crystal & space group & case & method & remark & result \\
\hline
Cs₄IrS₄ & C2/m & uniaxial strain ∥ [100]: +1.5% & r²SCAN & not the ground state & maximum atom-resolved spin moment 1.381 Bohr magnetons; strain energy per atom 0.368 meV/atom; longitudinal stress in uniaxial tension (+) or compression (−) 0.218 GPa \\
C12H24N2Se2 & P-1 & - & r²SCAN+D3(BJ)-ATM+SOC & - & electron band mass 3.27 m_0 \\
BaMgZn2 & R3m & -2% uniaxial strain along [0001] & PBEsol & - & volume 26.1 Å3/atom \\
MnNi₃Co & I4mm & - & PBEsol & - & volume 11.0 Å3/atom \\